Within vdW-DF2, Rb2WO2F4 [C2/m, monoclinic] is found to have a ΔH_f of -2.8 eV/atom.

Sc2SbBi [P63/mmc] (at 1 GPa) was studied in PBEsol, where its mean atomic volume equals 25 Å³ per atom.

Cd2HfSnO6 [R3, rhombohedral] (-3% (0001) biaxial strain) was studied in r2SCAN, where its a-axis length equals 5.369 Å, its c equals 14.71 Å, its mass density equals 8.384 g/cm^3, its average nearest-neighbour interatomic distance equals 2.059 Å, its d_min(Cd–first shell) equals 2.178 Å and its longest Cd–neighbour distance in the first coordination sphere equals 2.186 Å.

TaPtAl [F-43m, cubic] was studied in PBEsol, where its average electron effective mass equals 0.14 m_e.

YAgF4 [P4/mmm, tetragonal] was studied in TASK, where its computed min. direct gap equals 4.632 eV.

MoRuIrO6 [P3m1, trigonal] was studied in PBEsol, where its mean atomic volume equals 10 Å³ per atom.

YC [R-3m] was studied in PET-OMAD-S (machine-learned potential) (remark: without LO-TO splitting), where its ω_max(Γ) equals 508 cm^-1.

V3Au2 [I4/mmm, tetragonal] was studied in r²SCAN+SOC, where its ΔH_f equals -0.1 eV/atom.

LiCo2Si [Fm-3m] was studied in AM05, where its electronic density of states near the Fermi level (within about 0.2 eV) equals 0.607 states/eV per atom and its average band velocity magnitude at E_F equals 3.699 10⁵ m/s.

Within r²SCAN+SOC, Zn2SnSeS3 [Cm, monoclinic] is found to have a mean atomic volume of 23 Å³ per atom.

Cs3ClI2 [P-3m1] was studied in r²SCAN+D4, where its directionally averaged hole effective mass (harmonic mean) equals 1.834 m_e.

Ti6AuPd [Pm-3] was studied in HSE06, where its mean atomic volume equals 16 Å³ per atom.

WPt4Al3 [P4/mmm] was studied in EAM (force field) (remark: doubtful: it relaxed to a cell whose proportions differ from the given one's by over 8%), where its lowest zone-centre optic mode frequency (negative when imaginary) equals 36.78 cm^-1.

Within HSE06+D3(BJ), Bi2Te3-type In2Te3 ([11-20] axis strained by +4.5%, remaining dimensions unchanged) is found to have an electronic density of states near the Fermi level (within about 0.2 eV) of 0.170 states/eV per atom, an E(ε) − E(0) of 15.45 meV/atom and a stress along the uniaxial loading direction (positive for tension) of 3.534 GPa.

Within HISS, WHfTiO6 [P312, trigonal] is found to have a largest local magnetic moment (spin contribution) of 1.164 μ_B.

CoLi7 [I4/mmm, tetragonal] was studied in PBEsol, where its net magnetization equals 0.1 μB/atom.

WMoC2 [Pmm2] was studied in r²SCAN-L, where its ΔH_f equals -0.2 eV/atom.

Within PET-OMat-S+D3(BJ) (machine-learned potential), NaTaSe2 [P-6m2, hexagonal] is found to have a mean atomic volume of 20 Å³ per atom.

Within r2SCAN, FeB2 [Pnma, orthorhombic] (pressure: 5 GPa) is found to have an a-axis length of 4.764 Å, a cell parameter along the b axis of 4.756 Å, a c of 3.693 Å, a mass density of 6.149 g/cm^3, an average nearest-neighbour interatomic distance of 1.819 Å and a d_min(B–first shell) of 1.726 Å.

Within HSE06+D3, H2As2ZrO6 [P-3m1, trigonal] is found to have a mean atomic volume of 14 Å³ per atom.

cubic TiS2 (-2.25% (110) biaxial strain) was studied in GFN1-xTB (tight binding) (remark: without LO-TO splitting), where its ω_max(Γ) equals 346 cm^-1.

Within r²SCAN+D4+SOC, Cd3HgSTe3 [P3m1] (-1% uniaxial strain along [11-20]) is found to have a mean atomic volume of 32 Å³ per atom.

Within rVV10, MgPdTe [F-43m, cubic] is found to have an electronic density of states near the Fermi level (within about 0.2 eV) of 0.120 states/eV per atom.

Cd3Zn2Sn [P4/mmm, tetragonal] was studied in PBEsol, where its ΔH_f equals 0.1 eV/atom.

SiGeO4 [P1] (+1% biaxial strain in the (100) plane) was studied in rigid-ion Morse (force field), where its mean atomic volume equals 14 Å³ per atom.

Rb4AlGa3Si2Ge2 [Imm2, orthorhombic] was studied in r2SCAN, where its a-axis length equals 4.230 Å, its cell parameter along the b axis equals 23.15 Å, its c equals 7.319 Å, its mass density equals 3.611 g/cm^3, its average nearest-neighbour interatomic distance equals 2.880 Å and its d_min(Rb–first shell) equals 3.765 Å.

AgIn [P-1, triclinic] was studied in PBEsol+D3(BJ) (remark: doubtful: it relaxed to a cell whose proportions differ from the given one's by over 8%), where its ΔH_f equals 0.0 eV/atom.

FrPdS2 [Cmcm, orthorhombic] was studied in PET-MAD-S 1.6 (machine-learned potential) (remark: doubtful: it relaxed to a cell whose proportions differ from the given one's by over 8%), where its lowest zone-centre optic mode frequency (negative when imaginary) equals -27.82 cm^-1.

Sr2MgZn [R3m] was studied in r2SCAN, where its electronic density of states near the Fermi level (within about 0.2 eV) equals 0.968 states/eV per atom, its average band velocity magnitude at E_F equals 4.309 10⁵ m/s, its orientationally averaged unscreened plasma frequency equals 4.310 eV, its ħω_p,ab equals 4.495 eV, its ω_p ∥ c equals 3.914 eV and its direction-averaged ρλ equals 14.46 10⁻¹⁶ Ω m².

GaAl3N2Sb2 [P-4m2, tetragonal] was studied in LDA, where its electronic density of states near the Fermi level (within about 0.2 eV) equals 0.218 states/eV per atom.

In3AuO6 [P-1] was studied in RPA@r²SCAN, where its ΔH_f equals -1.4 eV/atom.

half-Heusler ScPtBi was studied in PET-OMAD-S (machine-learned potential), where its incompressibility equals 104 GPa.